crystalline W$_{3}$VN$_{4}$/amorphous HfO$_{2}$, with 2 interfacial O atoms per nm² / r²SCAN with HSE06 band edges (remark: a learned potential made the glass; doubtful) / hole Schottky barrier: 3.816 eV
TiIr/InGaP$_{2}$(001) interface / r2SCAN / interfacial energy: 0.38 J/m²
SrMg$_{2}$As$_{2}$(10$\bar{1}$1) with a Nb$_{2}$GaC(0001) overlayer / r²SCAN+rVV10 (remark: this method failed a lab check: work of separation) / interfacial work of separation: 1.68 J/m²
amorphous Hf$_{0.8}$Al$_{0.2}$O$_{1.9}$ on GaAs / r²SCAN with hybrid band edges (remark: a learned potential made the glass; this method failed its lab check) / electron tunneling barrier: 2.229 eV / hole tunneling barrier: 2.929 eV